Calculated properties

Within HSE06@PBE, ordered LiCl₀.₇₅Br₀.₂₅ (space group C2/m) ((001) in-plane biaxial strain of +3%, no out-of-plane cell relaxation) is found to have a calculated E_gap of 6.5 eV. Within LAK, the tungsten molybdenum silicide W₂MoSi₆ (space group Immm) is found to have a calculated E_gap of 0.0 eV.